{"compound": "MoB3", "space_group": "No. 166", "system": "+2.4% biaxial strain in the (0001) plane", "method": "r2SCAN", "lattice constant a [Å]": 5.331, "lattice constant c [Å]": 9.195, "density [g/cm³]": 5.653, "mean distance to the nearest neighbour [Å]": 1.907, "shortest distance from B to its first shell of neighbours [Å]": 1.762, "longest distance from B to its first shell of neighbours [Å]": 1.784}
{"compound": "MgHgO2", "space_group": "No. 166", "system": "at 16 GPa", "method": "HSE06", "lattice constant a [Å]": 3.040, "lattice constant c [Å]": 17.81, "density [g/cm³]": 8.979, "shortest distance from Mg to its first shell of neighbours [Å]": 2.029, "longest distance from Mg to its first shell of neighbours [Å]": 2.029, "change in volume [%]": -11.97}
{"compound": "Na2HgSe2", "space_group": "No. 139", "system": "-1.6% biaxial strain in the (001) plane", "method": "r2SCAN", "lattice constant a [Å]": 4.176, "lattice constant c [Å]": 16.41, "density [g/cm³]": 4.694, "mean distance to the nearest neighbour [Å]": 2.646, "shortest distance from Na to its first shell of neighbours [Å]": 2.967, "longest distance from Na to its first shell of neighbours [Å]": 3.049}
{"compound": "SiGeO4", "space_group": "P1", "system": "at 2 GPa", "method": "HSE06", "lattice constant a [Å]": 4.869, "lattice constant b [Å]": 7.352, "lattice constant c [Å]": 7.385, "density [g/cm³]": 3.577, "mean distance to the nearest neighbour [Å]": 1.647, "shortest distance from Ge to its first shell of neighbours [Å]": 1.724}
{"compound": "SnPb3C2Ge2", "space_group": "Pmm2", "method": "r2SCAN", "lattice constant a [Å]": 3.894, "lattice constant b [Å]": 4.139, "lattice constant c [Å]": 12.02, "density [g/cm³]": 7.795, "mean distance to the nearest neighbour [Å]": 2.421, "shortest distance from Sn to its first shell of neighbours [Å]": 2.274}
{"compound": "SnGeSi4", "space_group": "P3m1", "system": "+0.8% uniaxial strain along [0001]", "method": "r2SCAN", "lattice constant a [Å]": 3.995, "lattice constant c [Å]": 19.88, "density [g/cm³]": 3.670, "mean distance to the nearest neighbour [Å]": 2.418, "shortest distance from Si to its first shell of neighbours [Å]": 2.354, "longest distance from Si to its first shell of neighbours [Å]": 2.613}
{"compound": "InSnSb", "space_group": "No. 156", "method": "r2SCAN", "lattice constant a [Å]": 4.289, "lattice constant c [Å]": 5.511, "density [g/cm³]": 6.719, "mean distance to the nearest neighbour [Å]": 3.020, "mean distance from Sn to its 6 nearest neighbours [Å]": 3.078}
{"compound": "NbMo3", "space_group": "No. 71", "method": "r2SCAN", "lattice constant a [Å]": 3.182, "lattice constant b [Å]": 4.497, "lattice constant c [Å]": 9.031, "density [g/cm³]": 9.786, "mean distance to the nearest neighbour [Å]": 2.743, "mean distance from Nb to its 8 nearest neighbours [Å]": 2.769}
{"compound": "Cu2InGaS4", "space_group": "I-4", "method": "HSE06", "lattice constant a [Å]": 5.455, "lattice constant c [Å]": 10.87, "density [g/cm³]": 4.515, "mean distance to the nearest neighbour [Å]": 2.330, "shortest distance from Cu to its first shell of neighbours [Å]": 2.329, "longest distance from Cu to its first shell of neighbours [Å]": 2.348}
{"compound": "SnGeSi", "space_group": "P-3m1", "system": "+1.5% biaxial strain in the (0001) plane", "method": "r2SCAN", "lattice constant a [Å]": 4.223, "lattice constant c [Å]": 10.19, "density [g/cm³]": 4.630, "mean distance to the nearest neighbour [Å]": 2.473, "shortest distance from Si to its first shell of neighbours [Å]": 2.402, "longest distance from Si to its first shell of neighbours [Å]": 2.529}
{"compound": "K4HClBr2", "space_group": "No. 10", "method": "r2SCAN", "lattice constant a [Å]": 7.766, "lattice constant b [Å]": 4.484, "lattice constant c [Å]": 7.791, "density [g/cm³]": 2.287, "mean distance to the nearest neighbour [Å]": 3.111, "β of the conventional cell [°]": 109.3}
{"compound": "Sc2Co2MnFeGe4", "space_group": "C222", "method": "r2SCAN", "remark": "not the ground state", "lattice constant a [Å]": 5.390, "lattice constant b [Å]": 10.63, "lattice constant c [Å]": 5.390, "density [g/cm³]": 6.548, "mean distance to the nearest neighbour [Å]": 2.504}